First-principles data

| Formula | Symmetry | System | Method | Result |
|---|---|---|---|---|
| Al₂Mg₂Se₅ | P-3m1, trigonal | - | r2SCAN+D4 | volume per atom 23 A^3/atom |
| Ba2ScTiO6 | Fm-3m | - | r2SCAN meta-GGA | density 5.647 g/cm3; average distance from each atom to its closest neighbor 2.170 Å; lattice parameter a 8.169 Å; average distance from the Ti site to its 6 nearest neighbors 1.973 Å |
| CaAg5 | F-43m | - | MN15-L | density of states within about 0.2 eV of the Fermi energy 0.403 states/eV per atom |
| Ti2Ta4CN5 | P3m1 | - | HSE06 hybrid DFT | calculated E_gap 0.0 eV |
| SnGe₃Si₆ | Imm2, orthorhombic | -3% isotropic strain within the (100) plane | r2SCAN meta-GGA | longest Ge bond length in the first coordination shell 2.551 Å; strain along the (100) plane normal 1.859 % |
| Ni₄Pt₃MnFe | Imm2, orthorhombic | - | HSE06 hybrid DFT | density of states within about 0.4 eV of the Fermi energy 0.317 states/eV per atom; spin polarization near the Fermi level -29.98 %; maximum site-projected spin moment 4.213 Bohr magnetons |
| Ga2SeS | P2/m | - | HSE06+D3 | volume per atom 24 A^3/atom |
| Al₂RuHf | F-43m, cubic | constrained to the TiRuAl₂ lattice | HSE06 hybrid DFT | calculated E_gap 0.7 eV |